First-principles data

ThTi6N2 in P21212, no. 18 was studied in r2SCAN, where its mass per unit volume equals 6.41 g/cc, its signed distance to the hull of all other phases (positive above) equals 23 meV atom⁻¹, its E_coh equals 5.80 eV/atom and its density of states at the Fermi level equals 0.55 per eV per atom.